First-principles data

[PET-OMat-S+D3(BJ) (machine-learned potential)] 1T-hafnium diselenide, at 4 GPa: lowest zone-centre optic mode frequency (negative when imaginary) = 103.9 1/cm
[r²SCAN] orthorhombic ordered AgGaSe0.5Te1.5 [No. 25], at 4.5 GPa: volume per atom = 22 Å³ per atom
[PBE+U] orthorhombic Ba2 Fe4 O8 Y1 [No. 65]: largest local spin magnetic moment μ_spin = 4.040 μB
[GFN1-xTB (tight binding)] trigonal Al4 Ga2 N1 P5 [No. 156]: lowest zone-centre optic mode frequency (negative when imaginary) = 47.91 1/cm
[HSE06@PBE] orthorhombic Al1 B1 N2 [No. 38]: theoretical minimum direct band gap = 4.062 eV
[PBEsol] monoclinic Ti1 W1 [No. 11] (remark: without LO-TO splitting): ω_max(Γ) = 264 1/cm
[rVV10] tetragonal P1 Pb1 S1 Y1 [No. 123], +2.4% biaxial strain in the (001) plane: density of states N(E) averaged over approximately E_F ± 0.2 eV = 0.084 states/eV per atom
[MACE-MPA-0 (machine-learned potential)] cubic Ir4 Ta1 Ti1 [No. 216]: lowest zone-centre optic mode frequency (negative when imaginary) = -90.64 1/cm
[GFN1-xTB (tight binding)] trigonal ordered Si0.5Ge0.5 [No. 156], -0.75% uniaxial strain along [0001]: lowest zone-centre optic mode frequency (negative when imaginary) = 38.29 1/cm
[PBE] monoclinic sodium chromite [No. 12] (remark: doubtful): electron effective mass m* = 1.23 m₀
[PBE] tetragonal ordered MgTe0.5S0.5 [No. 115]: electron effective mass m* = 0.24 m₀
[WC] Ba3NP [Pm-3m]: theoretical energy gap = 0.0 eV
[PBEsol] trigonal Mo2 N3 W1 [No. 164], -1.6% biaxial strain in the (0001) plane: out-of-plane strain ε_⊥ for the (0001) orientation = 1.048 %
[GLLB-SC] orthorhombic Ba1 Se1 Te1 [No. 69]: hole effective mass (harmonic mean over directions) = 0.475 m₀
[RPBE] tetragonal niobium dioxide [No. 141], -0.5% biaxial strain in the (001) plane: density of states N(E) averaged over approximately E_F ± 0.2 eV = 0.258 states/eV per atom, strain energy per atom = 0.998 meV atom⁻¹, avg. in-plane stress (+ = tension) = -3.217 GPa
[MACE-MPA-0+D3(BJ) (machine-learned potential)] spinel cadmium aluminate [No. 227]: volume per atom = 11 Å³ per atom
[PBEsol] hexagonal Br3 Cs1 Sc1 [No. 194], on the lattice of CsTiBr3: ⟨d_NN⟩ = 2.880 Å, ⟨d⟩ from the Sc site to its 8 NNs = 2.745 Å
[TPSS] rhombohedral Bi2 Ge1 Se2 Te2 [No. 166] (remark: doubtful: it includes the strain energy of another functional's geometry): formation energy = 0.0 eV per atom
[PET-OMat-S (machine-learned potential)] rhombohedral Pb1 Si6 Sn1 [No. 160]: modulus of rigidity (Hill average) = 36.62 GPa, isotropic Young's modulus in the Voigt–Reuss–Hill (VRH) scheme = 92.46 GPa, elastic constant C11 = 121.2 GPa, elastic constant C12 = 40.86 GPa, elastic constant C13 = 34.38 GPa, elastic constant C33 = 122.2 GPa
[PET-MAD-S 1.6 (machine-learned potential)] nitratine (sodium nitrate), -2% biaxial strain in the (0001) plane: lowest zone-centre optic mode frequency (negative when imaginary) = 82.06 1/cm
[revTPSS] monoclinic Au1 In2 Ni1 [No. 10] (remark: doubtful: it includes the strain energy of another functional's geometry): formation energy = -0.1 eV per atom
[PBEsol] monoclinic F2 Li1 N2 Sc1 [No. 14]: density of states N(E) averaged over approximately E_F ± 0.4 eV = 0.394 states/eV per atom
[HSE06@PBE] orthorhombic Al3 P1 Sb2 [No. 36]: theoretical energy gap = 1.9 eV
[AM05] monoclinic HfO2 [P21/c] (remark: doubtful: it includes the strain energy of another functional's geometry): energy per atom referenced to the C2/m structure = -66.70 meV atom⁻¹
[PBE] tetragonal Al2 Co1 Ru1 [No. 123], +1% uniaxial strain along [110]: density of states N(E) averaged over approximately E_F ± 0.2 eV = 0.566 states/eV per atom, average v_F = 4.216 10⁵ m/s
[PBEsol] trigonal ordered AlSe0.25S0.75 [No. 156], on the lattice of Ga4SeS3: hole effective mass (harmonic mean over directions) = 0.482 m₀
[PET-OMAD-S (machine-learned potential)] hexagonal tantalum phosphide [No. 187]: volume per atom = 15 Å³ per atom
[MACE-MPA-0 (machine-learned potential)] zinc-blende chromium antimonide: energy per atom referenced to the P63/mmc structure = 491.0 meV atom⁻¹
[PBEsol] rhombohedral C2 Si1 Ti1 [No. 160], -2% biaxial strain in the (0001) plane: lowest zone-centre optic mode frequency (negative when imaginary) = 151.9 1/cm, mean high-frequency relative permittivity = 13.58, isotropically averaged refractive index n(λ → ∞) = 3.685
[optB86b-vdW] Pt1 S2 Se4 Sn2, free-standing 2D crystal: electron affinity = 4.8 eV
[PBE] orthorhombic Co1 Hf2 Pt2 Si4 [No. 44]: density of states N(E) averaged over approximately E_F ± 0.2 eV = 0.535 states/eV per atom
[MACE-MPA-0 (machine-learned potential)] rhombohedral ordered In0.5Ga0.5AlSe3 [No. 146]: lowest zone-centre optic mode frequency (negative when imaginary) = 56.22 1/cm